Calculated properties

When In0.4Ga0.6As (alloy, F-43m) is measured, the band gap is 0.9 eV (polycrystal, direct, n-type, extrapolated to 0 K, optical absorption). When a (010) slab of monoclinic ordered In$_{0.4}$Ga$_{0.6}$As in Cm (film thickness 4.1 Å) is calculated with DFT-HSE06, the theoretical lowest direct band-gap energy E$_{dir}$ is 2.404 eV.